First-principles data

At the PBE0@PBE level, Y4AsO4Cl (P2/m) (+1% uniaxial strain along [010], other dimensions held) shows a calculated energy band gap of 2.57 eV.

According to GGA-PBEsol, Co3PtSi4 (R3) (+2% uniaxial strain along [0001], other dimensions held) has a N(E) within ~0.2 eV of E_F of 0.450 states/eV per atom.

At the GGA-PBEsol level, Li7Mn4CoO12 (C2) (remark: not the ground state; doubtful) shows a first-shell Li bond distance (max.) of 2.184 Å.

At the GGA-PBE level, As3Co12Li2P4 (P-6) shows a formation energy from the elements of -0.51 eV atom⁻¹.